{"formula": "calcium diantimonide (100)", "sg": "Cmcm", "case": "11.4 Å thick layer", "xc": "DFT (PBEsol)", "⟨dNN⟩ [angstrom]": 3.057, "slab thickness between the outermost nuclei [angstrom]": 9.386, "shortest interatomic contact [angstrom]": 2.870}
{"formula": "Sn3In", "sg": "Fm-3m", "xc": "DFT-LDA", "remark": "doubtful", "average DOS within approximately ±0.4 eV of the Fermi level [states/eV per atom]": 0.573}
{"formula": "NiAs-type MoN", "sg": "P63/mmc", "case": "(10-10) surface, 7.5 Å film", "xc": "DFT (PBEsol)", "average DOS within approximately ±0.2 eV of the Fermi level [states/eV per atom]": 0.860}
{"formula": "ZnCdSeTe (11-20)", "sg": "R3m", "case": "6.6 Å thick layer", "xc": "HSE06@PBE", "E_vac − E_CBM [eV]": 3.72}
{"formula": "NiCo (110)", "sg": "P4/mmm", "case": "5.2 Å thick layer", "xc": "LDA (VWN)", "average DOS within approximately ±0.2 eV of the Fermi level [states/eV per atom]": 1.641, "near-EF spin polarization [%]": -73.29, "maximum local spin moment [Bohr magnetons]": 1.842}
{"formula": "L10 MnGa", "sg": "P4/mmm", "case": "(110) surface, 3.8 Å film", "xc": "DFT (PBEsol)", "average DOS within approximately ±0.2 eV of the Fermi level [states/eV per atom]": 0.995, "near-EF spin polarization [%]": -62.16, "maximum local spin moment [Bohr magnetons]": 3.631}
{"formula": "TiNi2Al", "sg": "Fm-3m", "case": "neutral Al-on-Ni antisite, 32-atom cell, from the pure elements", "xc": "DFT (PBEsol)", "formation energy [eV]": 0.91}
{"formula": "FePt2Ni", "sg": "Pmmm", "xc": "optB88-vdW", "net magnetic moment μ [μB per atom]": 1.02}
{"formula": "ordered Sc0.5In0.5N", "sg": "P4/mmm", "case": "C atom occupying a N lattice site (next to 2 In and 4 Sc), 1 of 16 replaced", "xc": "DFT (PBEsol)", "energy of substitution [eV]": 3.56}
{"formula": "SnSi2Ge3", "sg": "I-4m2", "case": "neutral Sn on the Si site, 54-atom supercell at +1% equibiaxial strain parallel to (001), pure elements as reservoirs", "xc": "DFT (PBEsol)", "formation energy [eV]": 0.05}
{"formula": "ordered Cr2S1.5Se1.5", "sg": "R3", "case": "neutral Cr vacancy (site 3 of 4), 30-site supercell", "xc": "DFT (PBEsol)", "remark": "doubtful: the moment doesn't fit the electron count, so bands are partly filled on this k-mesh", "net magnetic moment of the simulation cell (spin only) [Bohr magnetons]": 1.287, "maximum local spin moment [Bohr magnetons]": 2.626}
{"formula": "β-silicon nitride (0001)", "sg": "P6_3/m", "case": "7.3 Å thick layer", "measured": "Si3N4 (amorphous): electron affinity = 2.1 eV", "xc": "HSE06 hybrid DFT", "E_vac − E_CBM [eV]": 3.50}